Computed values

CdBeTe2 (Cm) by r2SCAN+rVV10 → bulk over shear modulus 2.14, longitudinal sound speed 3.81 km/s, transverse sound speed 2.05 km/s, mean sound speed 2.28 km/s, Debye temperature 224 K, minimum lattice thermal conductivity 0.48 W/(m K)
Cs4KMg3F12 (Im-3m) by r2SCAN meta-GGA → reflectance (450 nm) 4 %, reflectance (550 nm) 3 %, reflectance (633 nm) 3 %, reflectance (650 nm) 3 %
Ir₂Si (Pnma) by r2SCAN meta-GGA (remark: metallic, and in good metals electrons carry most of the heat) → electronic thermal conductivity by Wiedemann Franz at 300 K 16 W/(m K), bulk over shear modulus 2.58, longitudinal sound speed 5.20 km/s, transverse sound speed 2.63 km/s, mean sound speed 2.95 km/s, Debye temperature 369 K, minimum lattice thermal conductivity 1.0 W/(m K)
PSe (P2₁/c) by r2SCAN+rVV10 → electrons per atom (filled shells, P 3p) 3.1, electrons per atom (filled shells, Se 4p) 4.2, band centre from the valence band top (filled shells, Se 4p) -2.58 eV
Sc₂Fe₁₇C₂ (C2/m) by r2SCAN meta-GGA → formation energy 0.0 eV per atom
WMnPt₆ (P4/mmm) by r2SCAN meta-GGA → sizes of spin moments (with spin-orbit coupling, Mn) 4.23 μB
YPt₂Sn (Cmcm) by r2SCAN meta-GGA → absorption of a small sphere in water (400 to 700 nm) 16 μm²/μm³, absorption of a small sphere in water (700 to 1350 nm) 5.8 μm²/μm³
cubic sodium niobate by r2SCAN shifted to the HSE06 gap → refractive index at long wavelengths 2.19, electronic permittivity 4.81, refractive index at 589 nm 2.29, Abbe number 16, onset of direct absorption at 1 per μm 3.83 eV, computed onset above band gap 0.85 eV
RuTa₂(P₂O₇)₃ (P2₁/c) by r2SCAN meta-GGA → nearest neighbours (P–O) 1.47 Å, nearest neighbours (Ta–O) 1.95 Å, nearest neighbours (Ru–O) 2.09 Å
Cs₃Sn₂I₉ (P3̄m1) by r2SCAN+rVV10 → nearest neighbours (Sn–I) 2.87 Å, nearest neighbours (Cs–I) 4.12 Å
NbMnGaC (P3̄m1) by r2SCAN meta-GGA → nearest neighbours (Mn–C) 2.02 Å, nearest neighbours (Nb–C) 2.16 Å, nearest neighbours (Mn–Ga) 2.69 Å
LaZrO2N (Pnma) by r2SCAN meta-GGA → elastic constant (C44) 114 GPa, elastic constant (C55) 98.5 GPa, elastic constant (C66) 118 GPa
CuZn₂Ga (P4/mmm) by r2SCAN meta-GGA → colour CIELAB (L*) 88, colour CIELAB (a*) 1, colour CIELAB (b*) -2, colour CIELAB (C*) 2
Cs₃MnCl₅ (I4/mcm) by r2SCAN+U+rVV10 → energy above hull 18 meV/atom, density 3.44 g/cm³ [lab value: density = 3.3 g/cm³ (Cs3CoCl5 type, X-ray density)]
CaMn2O2(PO4)2 (Fddd) by HSE06 hybrid DFT → sizes of the largest moments within atomic spheres (Mn) 2.33 μB
CaLa₃Zn₂ (Pmc2₁) by r2SCAN meta-GGA → electrons per atom (filled shells, La 5d) 2.7, band centre from the Fermi level (filled shells, La 5d) -1.14 eV, electrons per atom (filled shells, La 4f) 0.1, band centre from the Fermi level (filled shells, La 4f) -0.65 eV, electrons per atom (filled shells, Zn 3d) 9.9, band centre from the Fermi level (filled shells, Zn 3d) -7.02 eV
CePaN₂Te (I4mm) by r2SCAN meta-GGA → shear modulus 34.8 GPa, Young's modulus 91.4 GPa, Poisson ratio 0.32, density 8.48 g/cm³, hydrostatic bulk modulus 78.7 GPa, universal anisotropy index 5.0
Ni₄PtSn (P6/mmm) by r2SCAN meta-GGA → magnetisation 0.32 T, spin polarisation at Fermi level -64 %
Li2NpSnBr8 (P-1) by r2SCAN+U → field gradient Vzz (Li) 0.073 ×10²¹ V/m², field gradient's asymmetry (Li) 0.47, quadrupole coupling size (Li) 0.070 MHz, highest NQR line (Li) 0.036 MHz, field gradient Vzz (Sn) -7.71 ×10²¹ V/m², field gradient's asymmetry (Sn) 0.79
V6CoAu (Pm-3) by r2SCAN meta-GGA → mean Bader charge (V) 0.59 e, mean Bader charge (Co) -1.45 e, mean Bader charge (Au) -2.09 e
Y₃Ni₈Ga (R3m) by r2SCAN meta-GGA → electrons per atom (filled shells, Y 4d) 2.4, band centre from the Fermi level (filled shells, Y 4d) -2.71 eV, electrons per atom (filled shells, Ni 3d) 8.9, band centre from the Fermi level (filled shells, Ni 3d) -1.90 eV, electrons per atom (filled shells, Ga 4s) 1.3, band centre from the Fermi level (filled shells, Ga 4s) -6.86 eV
Ba₁₂Ag₆Sn (Im3̄) by r2SCAN meta-GGA → formation energy -0.3 eV per atom
V₈Ga₄CN₃ (P3̄m1) by r2SCAN meta-GGA → bulk modulus 153 GPa
VO2 (Imm2) by r2SCAN+U → largest spin moment within a sphere 1.17 μB, best other order less best altermagnet -318 meV per magnetic atom